Compound & Symmetry & System & Functional & Remark & Result & lab value \\
\hline
Mo3ReS7Se & P3m1, no. 156 & (0001) in-plane biaxial strain of +2% & PBE+D3(BJ) & - & V/N 18.0 Å^3/atom & - \\
TaMoN (tantalum molybdenum nitride) & P4/nmm, #129 & - & LAK & - & density of states N(E) averaged over approximately E$_F$ ± 0.2 eV 0.250 states/eV per atom & - \\
Sc2PbSnO6 & R3 & - & MACE-MPA-0 (machine-learned potential) & without LO-TO splitting & ω$_{max}$(Γ) 615 cm^-1 & - \\
ZnAl2O4 spinel & Fd-3m & +2.4% biaxial strain in the (001) plane, other dimensions held & HSE06@PBE & - & computed smallest direct gap 5.569 eV & - \\
Cu2ScAlO4 & C2/m & on the lattice of Cu2InAlO4 & DFT (PBEsol) & - & CBM effective mass 0.66 m₀ & - \\
TiMoIr3Co3 & P-4m2 & - & revTPSS & doubtful: it includes the strain energy of another functional's geometry & heat of formation -0.32 eV/atom & - \\
Cs$_2$LiLaCl$_6$ (cesium lithium lanthanum chloride) & Fm$\bar{3}$m, #225 & on the lattice of Cs2LiYCl6 & DFT (PBEsol) & - & mean nearest-neighbor separation 2.730 Å; ⟨d⟩ from the La site to its 6 NNs 2.712 Å & - \\
Pb$_4$SSe$_2$Te & Pmmm, #47 & - & DFT (LDA) & - & Hill-averaged shear modulus G$_H$ 32.68 GPa; Hill Young's modulus E$_H$ 82.52 GPa; VRH Poisson's ratio 0.263; polycrystalline longitudinal sound velocity 3.431 km s⁻¹; polycrystalline shear wave velocity 1.947 km s⁻¹; Debye temperature from elastic constants 213.3 K & - \\
Ba$_2$SnTiO$_6$ (barium tin titanium oxide) & Amm2, #38 & - & PBE0 & - & computed energy band gap 4.52 eV & - \\
TiAlO3 & R-3 & - & SCAN & - & computed energy band gap 0.00 eV & - \\
ScB$_2$AlN$_4$ & P$\bar{4}$2m, #111 & - & SevenNet-l3i5+D3(BJ) (machine-learned potential) & without LO-TO splitting & ω$_{max}$(Γ) 858 cm^-1 & - \\
Y$_2$PCl$_3$ & P4/mmm, #123 & - & DFT (LDA) & doubtful: it includes the strain energy of another functional's geometry & heat of formation -1.95 eV/atom & - \\
GaAlPSb & P222$_1$, #17 & - & PET-OMAD-S (machine-learned potential) & - & V/N 24.2 Å^3/atom & - \\
TaTiSi$_2$ (tantalum titanium silicide) & Cmmm, #65 & - & LDA (VWN) & - & density of states N(E) averaged over approximately E$_F$ ± 0.2 eV 0.531 states/eV per atom; Fermi-surface average of v$_F$ 4.381 10⁵ m/s & - \\
rock-salt ZnTe & Fm-3m & - & DFT (r2SCAN) & - & compression modulus 61 GPa & ZnTe (cubic ZnS type, F-43m): bulk modulus 51 GPa (mean cation polyhedral modulus, equals crystal's by symmetry) \\
W$_3$AlC$_2$ (tungsten aluminum carbide) & P6$_3$/mmc, #194 & +1.12% shear strain between [11-20] and [0001] & DFT (PBEsol) & - & density of states N(E) averaged over approximately E$_F$ ± 0.4 eV 0.649 states/eV per atom; ΔE vs. the undeformed cell 0.516 meV per atom; shearing stress (τ) 1.224 GPa & - \\